DFT results

HfZrO4 in Pc, Cr on Hf's site, polar orthorhombic phase, Hf and Zr in alternate (001) planes, charge -2, spin 2, about C1 symmetry, nucleus: O with 2 Zr at 2.06 to 2.18 Å and 1 Hf at 2.11 Å, 2.5 Å from the atom with the most spin by r2SCAN on HSE06 geometries (remark: in a test radical the isotropic part was over 25% off the all-electron value) -> ¹⁷O hyperfine coupling (A_xx + A_yy + A_zz)/3 -8.71 MHz, A_dip(¹⁷O) (A∥ = A_iso + 2A_dip) -1.11 MHz
α-Al2O3 in R-3c, Ca on Al's site next to Hf on Al's site, charge +1, spin 1/2, about C1 symmetry, nucleus: O with 3 Al at 1.86 to 1.94 Å, 1 O at 2.12 Å and 1 Ca at 2.13 Å, 2.12 Å from the atom with the most spin by PBEsol on HSE06 geometries -> ¹⁷O hyperfine coupling (A_xx + A_yy + A_zz)/3 -48.2 MHz, A_dip(¹⁷O) (A∥ = A_iso + 2A_dip) -59.6 MHz, ¹⁷O NQCC -4.89 MHz, Voronoi spin population of the atom 0.369 electrons